DFT results

Calculations on CaNiSi2O6 (space group C2/c) with Meep, on r²SCAN+U with the gap of HSE06 yield a wire-grid extinction ratio (ER) at λ = 365 nm of 0.0 dB and a wire grid polarizer transmission (365 nm) of 96 %.
With r²SCAN+U, we obtain for cubic In3VO6 (space group Ia-3) (temperature: 300, grain: 20) (remark: without scattering by spins) a largest principal value of the r2SCAN+U BTE lattice thermal conductivity tensor at room temperature of 2.07 W/mK, an orientation-averaged κph at room temperature with all elements monoisotopic (Boltzmann transport, r2SCAN with a Hubbard U correction) of 2.09 W/mK, a κL along a at room temperature (BTE, r2SCAN+U) of 2.07 W/mK, a r2SCAN+U phonon thermal conductivity in the b direction at room temperature from the Boltzmann transport equation of 2.07 W/mK and a lattice thermal conductivity along the c axis at room temperature (BTE, r2SCAN+U) of 2.07 W/mK.
With r²SCANh, we obtain for orthorhombic InCl2 (space group Pnna) an atomic volume of 31.8 Å³ per atom.
With DFT-r2SCAN, we obtain for the (10-14) surface of HfTiCN (space group R3m) a surface energy per unit area of 1.62 J/m².
Calculations on Li3Ni5O10 (space group P1) with r²SCAN+U yield a density of 4.76 g/cm³ and a decomposition energy (negative if stable) of 40 meV atom⁻¹.
Calculations on tetragonal BaPtGe3 (space group I4mm) with DFT-r2SCAN yield a net magnetic moment μ of 0.00 μ_B/atom.
Calculations on tetragonal Ag2BeSnS4 (space group I-42m) with derived from AMSET without the carriers' screening of phonons (r²SCAN's bands fitted to HSE06's, with spin-orbit coupling), and from the phonons' Boltzmann equation (r²SCAN) yield a maximum n-type thermoelectric figure of merit at 600 K (κL scaled from 300 K) of 0.382.
With DFT-r2SCAN, we obtain for cubic Cd4OSe3 (110) (space group P-43m) a surface energy per unit area of 0.34 J/m².